{"compound": "Sr2CoSnO6", "space_group": "P4/mmm", "method": "r2SCAN+U", "modulus of rigidity (G) [GPa]": 95.2, "Young modulus [GPa]": 239, "negative ratio of transverse to axial strain": 0.25, "density [g/cm³]": 6.01, "bulk modulus of elasticity [GPa]": 161, "universal anisotropic index": 0.05}
{"compound": "Sr₂PN₃", "space_group": "Cmcm, No. 63", "method": "r2SCAN", "modulus of rigidity (G) [GPa]": 61.7, "Young modulus [GPa]": 156, "negative ratio of transverse to axial strain": 0.26, "density [g/cm³]": 4.55, "bulk modulus of elasticity [GPa]": 109, "universal anisotropic index": 0.93}
{"compound": "Y₃AlTe₆", "space_group": "Cmc2₁, No. 36", "method": "r2SCAN+rVV10", "modulus of rigidity (G) [GPa]": 22.2, "Young modulus [GPa]": 57.2, "negative ratio of transverse to axial strain": 0.29, "density [g/cm³]": 5.46, "bulk modulus of elasticity [GPa]": 45.5, "universal anisotropic index": 0.43}
{"compound": "BaSrAuN", "space_group": "Cmcm, No. 63", "method": "r2SCAN+rVV10", "modulus of rigidity (G) [GPa]": 21.5, "Young modulus [GPa]": 56.3, "negative ratio of transverse to axial strain": 0.31, "density [g/cm³]": 7.26, "bulk modulus of elasticity [GPa]": 48.8, "universal anisotropic index": 0.40}
{"compound": "Y₂Ru₅Ga₉", "space_group": "I4/mmm, No. 139", "method": "r2SCAN", "modulus of rigidity (G) [GPa]": 85.7, "Young modulus [GPa]": 216, "negative ratio of transverse to axial strain": 0.26, "density [g/cm³]": 8.64, "bulk modulus of elasticity [GPa]": 152, "universal anisotropic index": 0.13}
{"compound": "BaLaCuCoO₅", "space_group": "P4mm, No. 99", "method": "r2SCAN+U", "modulus of rigidity (G) [GPa]": 61.6, "Young modulus [GPa]": 159, "negative ratio of transverse to axial strain": 0.29, "density [g/cm³]": 6.60, "bulk modulus of elasticity [GPa]": 123, "universal anisotropic index": 0.71}
{"compound": "CaLa₃Si₈", "space_group": "P-4m2, No. 115", "method": "r2SCAN", "modulus of rigidity (G) [GPa]": 43.5, "Young modulus [GPa]": 110, "negative ratio of transverse to axial strain": 0.26, "density [g/cm³]": 4.36, "bulk modulus of elasticity [GPa]": 73.8, "universal anisotropic index": 0.17}
{"compound": "NiSe2", "space_group": "P-3m1", "method": "r2SCAN+rVV10", "modulus of rigidity (G) [GPa]": 28.9, "Young modulus [GPa]": 75.0, "negative ratio of transverse to axial strain": 0.30, "density [g/cm³]": 6.64, "bulk modulus of elasticity [GPa]": 49.0, "universal anisotropic index": 4.3, "measured": "NiSe2 (pyrite, Pa-3): density 6.72 g/cm³ (powder, 298 K, pycnometry)"}
{"compound": "Fe₃Al (triiron aluminide)", "space_group": "Immm, No. 71", "method": "r2SCAN", "modulus of rigidity (G) [GPa]": 66.0, "Young modulus [GPa]": 174, "negative ratio of transverse to axial strain": 0.32, "density [g/cm³]": 6.62, "bulk modulus of elasticity [GPa]": 158, "universal anisotropic index": 7.2, "measured": "Fe3Al (Fm-3m): Young's modulus 141 GPa, density 6.72 g/cm³, bulk modulus 136 GPa (298 K, isothermal)"}
{"compound": "Sr₃In₂Sn₃", "space_group": "Cmcm, No. 63", "method": "r2SCAN", "modulus of rigidity (G) [GPa]": 15.8, "Young modulus [GPa]": 41.3, "negative ratio of transverse to axial strain": 0.31, "density [g/cm³]": 5.54, "bulk modulus of elasticity [GPa]": 35.9, "universal anisotropic index": 1.0}
{"compound": "Ru₂O₅", "space_group": "C2/m, No. 12", "method": "r2SCAN", "modulus of rigidity (G) [GPa]": 57.3, "Young modulus [GPa]": 149, "negative ratio of transverse to axial strain": 0.30, "density [g/cm³]": 5.38, "bulk modulus of elasticity [GPa]": 93.3, "universal anisotropic index": 3.1}
{"compound": "double perovskite BaYMn₂O₆", "space_group": "C2/m, No. 12", "method": "r2SCAN+U", "modulus of rigidity (G) [GPa]": 79.7, "Young modulus [GPa]": 206, "negative ratio of transverse to axial strain": 0.29, "density [g/cm³]": 6.18, "bulk modulus of elasticity [GPa]": 166, "universal anisotropic index": 0.45}
{"compound": "V₄GeC₂As", "space_group": "P-6m2, No. 187", "method": "r2SCAN", "modulus of rigidity (G) [GPa]": 106, "Young modulus [GPa]": 270, "negative ratio of transverse to axial strain": 0.28, "density [g/cm³]": 6.62, "bulk modulus of elasticity [GPa]": 203, "universal anisotropic index": 0.79}
{"compound": "C₁₁H₁₂F₂O₄", "space_group": "C2, No. 5", "method": "r2SCAN+rVV10", "modulus of rigidity (G) [GPa]": 7.3, "Young modulus [GPa]": 18.6, "negative ratio of transverse to axial strain": 0.28, "density [g/cm³]": 1.61, "bulk modulus of elasticity [GPa]": 14.3, "universal anisotropic index": 0.66}
{"compound": "Y2Cu4AlSi3", "space_group": "P-4m2", "method": "r2SCAN", "modulus of rigidity (G) [GPa]": 68.2, "Young modulus [GPa]": 172, "negative ratio of transverse to axial strain": 0.26, "density [g/cm³]": 5.70, "bulk modulus of elasticity [GPa]": 120, "universal anisotropic index": 0.59}
{"compound": "CsKCd₂Sb₂", "space_group": "P-3m1, No. 164", "method": "r2SCAN+rVV10", "modulus of rigidity (G) [GPa]": 17.0, "Young modulus [GPa]": 41.5, "negative ratio of transverse to axial strain": 0.22, "density [g/cm³]": 4.86, "bulk modulus of elasticity [GPa]": 20.4, "universal anisotropic index": 1.4}
{"compound": "Sr₄BiNTe", "space_group": "I4mm, No. 107", "method": "r2SCAN+rVV10", "modulus of rigidity (G) [GPa]": 24.7, "Young modulus [GPa]": 61.9, "negative ratio of transverse to axial strain": 0.25, "density [g/cm³]": 5.30, "bulk modulus of elasticity [GPa]": 41.8, "universal anisotropic index": 0.29}
{"compound": "Ta5Co4P4", "space_group": "I4/m", "method": "r2SCAN", "modulus of rigidity (G) [GPa]": 131, "Young modulus [GPa]": 335, "negative ratio of transverse to axial strain": 0.28, "density [g/cm³]": 12.4, "bulk modulus of elasticity [GPa]": 248, "universal anisotropic index": 0.05}
{"compound": "La₂Nb₂O₅Se₂", "space_group": "I4/mmm, No. 139", "method": "r2SCAN", "modulus of rigidity (G) [GPa]": 51.4, "Young modulus [GPa]": 133, "negative ratio of transverse to axial strain": 0.30, "density [g/cm³]": 5.89, "bulk modulus of elasticity [GPa]": 104, "universal anisotropic index": 1.1}
{"compound": "Ca₂Pd₃Ge", "space_group": "R-3m, No. 166", "method": "r2SCAN", "modulus of rigidity (G) [GPa]": 35.8, "Young modulus [GPa]": 96.0, "negative ratio of transverse to axial strain": 0.34, "density [g/cm³]": 6.99, "bulk modulus of elasticity [GPa]": 99.2, "universal anisotropic index": 1.0}
{"compound": "YHfF₇", "space_group": "P2₁, No. 4", "method": "r2SCAN", "modulus of rigidity (G) [GPa]": 32.7, "Young modulus [GPa]": 81.7, "negative ratio of transverse to axial strain": 0.25, "density [g/cm³]": 4.81, "bulk modulus of elasticity [GPa]": 52.0, "universal anisotropic index": 3.1}
{"compound": "Y₈CuAl₂", "space_group": "C2/m, No. 12", "method": "r2SCAN", "modulus of rigidity (G) [GPa]": 22.8, "Young modulus [GPa]": 59.0, "negative ratio of transverse to axial strain": 0.29, "density [g/cm³]": 4.54, "bulk modulus of elasticity [GPa]": 46.8, "universal anisotropic index": 1.6}
{"compound": "Ca3Ni", "space_group": "Pnma", "method": "r2SCAN", "modulus of rigidity (G) [GPa]": 11.8, "Young modulus [GPa]": 30.1, "negative ratio of transverse to axial strain": 0.28, "density [g/cm³]": 2.30, "bulk modulus of elasticity [GPa]": 22.5, "universal anisotropic index": 0.13}
{"compound": "SrLaC4", "space_group": "C2/m", "method": "r2SCAN", "modulus of rigidity (G) [GPa]": 33.9, "Young modulus [GPa]": 88.1, "negative ratio of transverse to axial strain": 0.30, "density [g/cm³]": 4.25, "bulk modulus of elasticity [GPa]": 70.3, "universal anisotropic index": 4.1}
{"compound": "LaMnPt₂", "space_group": "R-3m, No. 166", "method": "r2SCAN", "modulus of rigidity (G) [GPa]": 39.9, "Young modulus [GPa]": 106, "negative ratio of transverse to axial strain": 0.33, "density [g/cm³]": 11.4, "bulk modulus of elasticity [GPa]": 103, "universal anisotropic index": 0.29}
{"compound": "Ba8PdO2", "space_group": "C2/m", "method": "r2SCAN+rVV10", "modulus of rigidity (G) [GPa]": 5.3, "Young modulus [GPa]": 13.5, "negative ratio of transverse to axial strain": 0.28, "density [g/cm³]": 3.78, "bulk modulus of elasticity [GPa]": 10.2, "universal anisotropic index": 1.7}
{"compound": "SrGaO(BO₃)", "space_group": "Pccn, No. 56", "method": "r2SCAN", "modulus of rigidity (G) [GPa]": 26.6, "Young modulus [GPa]": 71.2, "negative ratio of transverse to axial strain": 0.34, "density [g/cm³]": 3.87, "bulk modulus of elasticity [GPa]": 70.6, "universal anisotropic index": 1.0}
{"compound": "Ta₂NbAl", "space_group": "P4/mmm, No. 123", "method": "r2SCAN", "modulus of rigidity (G) [GPa]": 75.9, "Young modulus [GPa]": 200, "negative ratio of transverse to axial strain": 0.32, "density [g/cm³]": 11.5, "bulk modulus of elasticity [GPa]": 181, "universal anisotropic index": 1.2}
{"compound": "CaMn3Ge2", "space_group": "P63/mmc", "method": "r2SCAN", "modulus of rigidity (G) [GPa]": 33.9, "Young modulus [GPa]": 85.2, "negative ratio of transverse to axial strain": 0.26, "density [g/cm³]": 5.21, "bulk modulus of elasticity [GPa]": 56.8, "universal anisotropic index": 0.27}
{"compound": "Sr₂CuAu₆Al", "space_group": "C2/m, No. 12", "method": "r2SCAN", "modulus of rigidity (G) [GPa]": 22.9, "Young modulus [GPa]": 62.2, "negative ratio of transverse to axial strain": 0.36, "density [g/cm³]": 10.6, "bulk modulus of elasticity [GPa]": 73.1, "universal anisotropic index": 1.3}
{"compound": "TiAl3-type Pd₃Tl", "space_group": "I4/mmm, No. 139", "method": "r2SCAN", "modulus of rigidity (G) [GPa]": 41.5, "Young modulus [GPa]": 114, "negative ratio of transverse to axial strain": 0.37, "density [g/cm³]": 13.2, "bulk modulus of elasticity [GPa]": 150, "universal anisotropic index": 1.5}
{"compound": "EuTiO₃Cl", "space_group": "C2/m, No. 12", "method": "r2SCAN", "modulus of rigidity (G) [GPa]": 41.1, "Young modulus [GPa]": 107, "negative ratio of transverse to axial strain": 0.31, "density [g/cm³]": 5.09, "bulk modulus of elasticity [GPa]": 89.1, "universal anisotropic index": 0.52}